First-principles data

Mg6SSe2Te3 (Pm, no. 6) (-1.2% biaxial strain in the (100) plane) was studied in r2SCAN, where its unit-cell edge length a equals 7.623 angstrom, its b-axis length equals 4.305 angstrom, its c lattice constant equals 10.51 angstrom, its mass density equals 3.461 g/cm3, its avg. NN distance rNN equals 2.585 angstrom and its minimum distance from S to its nearest neighbors equals 2.469 angstrom. Within r2SCAN, Ag8CuNi (Cmmm) (+1.5% biaxial strain in the (001) plane) is found to have a unit-cell edge length a of 4.108 angstrom, a b-axis length of 19.87 angstrom, a c lattice constant of 3.947 angstrom, a mass density of 10.15 g/cm3, an avg. NN distance rNN of 2.730 angstrom and a minimum distance from Cu to its nearest neighbors of 2.651 angstrom. BSe (boron monoselenide) (R-3m, no. 166) (at 1 GPa) was studied in r2SCAN+D3(BJ), where its unit-cell edge length a equals 3.242 angstrom, its c lattice constant equals 20.75 angstrom, its mass density equals 4.737 g/cm3, its avg. NN distance rNN equals 1.881 angstrom, its minimum distance from B to its nearest neighbors equals 1.677 angstrom and its distance from boron to the furthest atom in its first coordination sphere equals 1.677 angstrom. Within r2SCAN, ordered InP0.5Sb0.5 (R3m, no. 160) (at 3 GPa) is found to have a unit-cell edge length a of 4.326 angstrom, a c lattice constant of 21.34 angstrom, a mass density of 5.508 g/cm3, an avg. NN distance rNN of 2.591 angstrom, a minimum distance from Sb to its nearest neighbors of 2.724 angstrom and a distance from antimony to the furthest atom in its first coordination sphere of 2.782 angstrom. As2F2HfO6 (P-3m1, no. 164) was studied in HSE06+D3, where its unit-cell edge length a equals 5.643 angstrom, its mass density equals 4.566 g/cm3 and its avg. NN distance rNN equals 1.697 angstrom. Within r2SCAN, Al3BSb4 (Amm2, no. 38) is found to have a unit-cell edge length a of 4.199 angstrom, a b-axis length of 8.446 angstrom, a c lattice constant of 11.99 angstrom, a mass density of 4.521 g/cm3, an avg. NN distance rNN of 2.492 angstrom and a mean Sb NN distance of 2.448 angstrom. AgLiSe (F-43m, no. 216) was studied in r2SCAN, where its unit-cell edge length a equals 6.216 angstrom, its mass density equals 5.358 g/cm3 and its avg. NN distance rNN equals 2.692 angstrom. AgNb5 (Cmmm, no. 65) (+1.5% uniaxial strain along [100]) was studied in r2SCAN, where its unit-cell edge length a equals 4.758 angstrom, its b-axis length equals 13.49 angstrom, its c lattice constant equals 3.355 angstrom, its mass density equals 8.830 g/cm3, its avg. NN distance rNN equals 2.783 angstrom and its minimum distance from Nb to its nearest neighbors equals 2.761 angstrom. Al4P2AsSb (P3m1) was studied in r2SCAN, where its unit-cell edge length a equals 4.018 angstrom, its c lattice constant equals 13.26 angstrom, its mass density equals 3.283 g/cm3 and its avg. NN distance rNN equals 2.432 angstrom. Within r2SCAN, Ti3O (Cmmm) is found to have a unit-cell edge length a of 4.446 angstrom, a b-axis length of 8.256 angstrom, a c lattice constant of 2.909 angstrom, a mass density of 4.963 g/cm3 and an avg. NN distance rNN of 2.086 angstrom. ordered Cd0.5Zn0.5Se0.5Te0.5 (P3m1, no. 156) (-1.5% biaxial strain in the (0001) plane) was studied in HSE06, where its unit-cell edge length a equals 4.266 angstrom, its c lattice constant equals 14.43 angstrom, its mass density equals 5.614 g/cm3, its avg. NN distance rNN equals 2.584 angstrom, its minimum distance from Se to its nearest neighbors equals 2.466 angstrom and its distance from selenium to the furthest atom in its first coordination sphere equals 2.641 angstrom. Within r2SCAN, SbTi3 (Pm-3m, no. 221) is found to have a unit-cell edge length a of 4.141 angstrom, a mass density of 6.206 g/cm3 and an avg. NN distance rNN of 2.928 angstrom.